First-principles data

Compound & Case & Functional & Remark & Reaction energy per molecule for raising the grafting density from 4 to 4.7 nm⁻² [eV] & Reaction energy per molecule for raising the grafting density from 4.7 to 5.4 nm⁻² [eV] & Reaction energy per molecule for raising the grafting density from 5.4 to 6.1 nm⁻² [eV] & Reaction energy per molecule for raising the grafting density from 6.1 to 6.7 nm⁻² [eV] \\
\hline
bare Cu(111) surface & inhibitor layer of 1-octanethiol (bound by OctSH → C8H17S* + ½ H2), slab cell with a surface area of 1.48 nm² & rev-vdW-DF2//r²SCAN+rVV10 & r2SCAN+rVV10 missed its lab check on layers' densities and losses & -1.25 & -1.39 & -1.83 & 3.00 \\